transition-state theory on rev-vdW-DF2//r2SCAN+rVV10 gives the reaction O-H* + O-MoF5* → (O)2MoF4* + HF (later ligand exchange; following O-H* + MoF6 → O-MoF5* + HF; the grafted Mo is bonded to one O and one OH of the surface) on amorphous InGaZnO4 with 6.9 OH per nm² (1.16 nm² cell) (remark: r2SCAN+rVV10 missed its lab check on barriers; one patch of a glass that a learned potential made) a log10 of the rate coefficient for crossing the barrier, in s⁻¹, at 100 °C of 2.2, a log10 of the rate coefficient for crossing the barrier, in s⁻¹, at 200 °C of 4.6, a log10 of the rate coefficient for crossing the barrier, in s⁻¹, at 300 °C of 6.1 and a log10 of the rate coefficient for crossing the barrier, in s⁻¹, at 400 °C of 7.1.
DFT-r2SCAN gives a free-standing 1.84 nm thick (010) film of NiSi in Pnma, No. 62 (11-atomic-layer slab, ordered H adsorption on the top side at a coverage of 3.5 × 10¹⁴ atoms/cm²) (remark: this method missed its lab check on elements' work functions) an average work function of the top and bottom surfaces of 4.80 eV.